According to HSE, an N vacancy near the SiO2/GaN interface, polar faces of GaN (depth 1.3 Å in the GaN, Ga-polar (0001) face against SiO2, interface 1) (remark: one site in one model; a metastable level; the defect moves or rebonds away from this site; includes a wider rearrangement of the stack; an unsure charge correction; this method missed its lab check) has an Et − Ev (+3/+2), GaN of 2.35 eV and an Et − Ev (+2/+1), GaN of 1.85 eV.